Simulation summary

r²SCAN run on AgMn2S4 (space group Fd-3m) finished: EFG asymmetry parameter η at the S site = 0.00, S NQCC (absolute value) = 0.385 MHz, maximum sulfur nuclear quadrupole resonance (NQR) frequency = 0.193 MHz
r²SCAN run on SrAlGeH (space group P3m1) finished: elastic constant C11 = 144 GPa, elastic constant C12 = 36.2 GPa, elastic constant C13 = 20.7 GPa, elastic constant C33 = 71.9 GPa, elastic constant C44 = 41.9 GPa, elastic constant C14 = -15.2 GPa
r2SCAN+U run on FeVO3 (space group P21/c) finished: calculated band gap = 1.3 eV
r2SCAN+rVV10 run on TlSrTaS4 (space group P21/m) finished: calculated band gap = 2.8 eV
r²SCAN run on MgPd15Sb4 (space group P4/mmm) finished: average imaginary part of the interband relative permittivity (800–2500 nm) = 40
r2SCAN+U run on Na2CaPuF8 (space group I-4m2) finished: Pu-site μ_spin magnitude (incl. SOC) = 3.43 μB, total ms (with SOC) = 3.85 μB per formula unit
r²SCAN run on CuAu4Zn2Ge (space group R-3m) finished: Vzz at the Cu nucleus = -0.31 ×10²¹ V/m², EFG asymmetry parameter η at the Cu site = 0.00, Cu NQCC (absolute value) = 1.63 MHz, maximum copper nuclear quadrupole resonance (NQR) frequency = 0.814 MHz, Vzz at the Zn nucleus = 2.37 ×10²¹ V/m², EFG asymmetry parameter η at the Zn site = 0.00
r²SCAN run on Ba2Ca2Ni3C5 (space group C2/m) finished: solar energy absorption of an opaque layer = 63 %, visible light transmittance of a 10 nm film = 47 %, hyperbolic bandwidth = 0.00 eV, average imaginary part of the interband relative permittivity (800–2500 nm) = 14